DFT results

r2SCAN run on ScTi2Mn in P4/nmm (remark: the magnetic order is undecided) finished: magnetic moment per atom = 0.54 μB per atom
r2SCAN run on CaRu2Si in #62 finished: crystallographic density D_x = 6.81 g/cm^3, cohesive energy (E_coh) = 5.07 eV per atom, density of states at the Fermi energy = 0.897 per eV per atom
r2SCAN+U run on SnV3O9 in #9 (remark: the magnetic order is undecided) finished: maximum local magnetic moment = 0.56 μB, saturation magnetisation μ_0M_s = 0.06 T, min(E_non-FM) − E_FM = 1 meV per magnetic atom
r2SCAN+rVV10 run on Zn2InCrS5 in P3m1 finished: atomic volume = 20.3 Å3/atom
r2SCAN run on Mn3Sb2 in #115 finished: maximum local magnetic moment = 4.38 μB, saturation magnetisation μ_0M_s = 0.45 T, min(E_non-FM) − E_FM = -270.8 meV per magnetic atom
r2SCAN+U run on Mn2FeGeO6 in #33 finished: ΔE_f = -1.84 eV per atom
r2SCAN run on MnAu6Zn in C2/m finished: maximum local magnetic moment = 4.29 μB, saturation magnetisation μ_0M_s = 0.00 T, spin polarization ratio at the Fermi energy (absolute value) = 0.00 %, min(E_non-FM) − E_FM = -5 meV per magnetic atom
r2SCAN+rVV10 run on Fe2NbSb in #123 finished: ΔE_f = 0.12 eV per atom
rev-vdW-DF2 run on Bi4As2Se3 in P-3m1 finished: ΔE_f = -0.20 eV per atom
r2SCAN run on Sr2WO4S in P21/c finished: ΔE_f = -2.68 eV per atom
r2SCAN run on Li5BO4(010) in #59 finished: γ_surf = 0.78 J m⁻²
r2SCAN+rVV10 run on Ti2SnO5 in #12 finished: crystallographic density D_x = 4.84 g/cm^3, energy relative to the most stable decomposition products = 132 meV atom⁻¹, cohesive energy (E_coh) = 6.21 eV per atom